With LAK on r2SCAN geometries, we obtain for an O atom (bonded to 1 In and 2 Ga at 1.83 to 2.25 Å) in a-InGaZnO<sub>4</sub> (cooling rate 270 K/ps) (quenched sample no. 8, free of defects) (remark: such values missed their lab check; a learned potential made the glass; the sign means little, as η is near 1) a ¹⁷O C_Q of -3.55 MHz.